Calculated properties

Within r2SCAN, Cu3In2AlO6 (C2/m) is found to have a D<sub>calc</sub> of 6.10 g/cc, an energy above the lowest-energy combination of other phases of 46 meV per atom and an E<sub>coh</sub> of 4.71 eV per atom.
Within BSE on r²SCAN, OF<sub>7</sub>P (No. 12) is found to have a linear dichroism in O K-edge XAS of 23.98 Mb and an E<sub>CBM</sub> − E<sub>peak</sub> for the first O K-edge XANES peak (BSE) of 9.0 eV.
GaCuSeS (No. 24) was studied in r²SCAN's bands fitted to HSE06's (with spin-orbit coupling), where its HSE06+SOC band gap of the bands used equals 1.72 eV.
Lu3InO6 (Ia-3) was studied in HSE06, where its theoretical energy gap equals 3.96 eV.
Within r2SCAN, Y<sub>4</sub>ON<sub>3</sub> (No. 221) is found to have a compression modulus of 170 GPa.
Within r²SCAN+U, V<sub>2</sub>TlO<sub>5</sub> (No. 14) is found to have a D<sub>calc</sub> of 4.99 g/cc and an energy above the lowest-energy combination of other phases of 0 meV per atom.
Within r2SCAN, CrGa<sub>5</sub>Mn<sub>4</sub>Li<sub>5</sub>Te<sub>15</sub> (No. 8) is found to have a D<sub>calc</sub> of 4.69 g/cc, an energy above the lowest-energy combination of other phases of 50 meV per atom and an E<sub>coh</sub> of 3.06 eV per atom.
Within r2SCAN, Al<sub>3</sub>V<sub>8</sub>B<sub>11</sub>O<sub>33</sub> (No. 155) (temperature: 300) (remark: without scattering by spins) is found to have an average lattice thermal conductivity κ<sub>L</sub> at 300 K without isotope scattering (Boltzmann transport equation, r2SCAN) of 15.87 W m⁻¹ K⁻¹.
Within r²SCAN+rVV10, HgMg<sub>3</sub>Po<sub>4</sub> (No. 215) (temperature: 300) is found to have a c-axis lattice thermal conductivity at 300 K from the Boltzmann transport equation with r2SCAN of 0.80 W m⁻¹ K⁻¹.
Within r²SCAN+rVV10, AlGa<sub>3</sub>As<sub>4</sub> (No. 156) is found to have a D<sub>calc</sub> of 4.93 g/cc, an energy above the lowest-energy combination of other phases of 12 meV per atom and an E<sub>coh</sub> of 3.61 eV per atom.
Ti<sub>4</sub>HgCa<sub>3</sub>O<sub>12</sub> (No. 11) was studied in r²SCANh, where its volume per atom equals 11.1 Å3/atom.
Within r2SCAN, Al<sub>7</sub>Au<sub>2</sub>N<sub>7</sub> (No. 156) is found to have a lowest plasma energy ħω_p over all polarisations of 0.01 eV, a ratio of the two largest principal plasma energies (smaller/larger) of 1, a flat-surface absorptance averaged over the solar spectrum of 69 %, a luminous transmittance in daylight (200 nm film) of 2 %, a plasmonic quality factor −ε<sub>1</sub>/ε<sub>2</sub> at 555 nm of 0.00 and a spectral reflectance at 555 nm of 25 %.